Calculated properties

When BeO in the flat-layer P6_3/mmc-type hexagonal structure (planarity imposed), 25% of cation sites occupied by Mg (zero stress, one Be36Mg12O48 special quasirandom structure (SQS)) is calculated with r2SCAN+rVV10, the average effective coordination number of Be is 3.0, the mean bond length around Be is 1.595 Å, the average effective coordination number of Mg is 4.1, the mean bond length around Mg is 1.925 Å, the average effective coordination number of O is 2.6 and the mean bond length around O is 1.617 Å.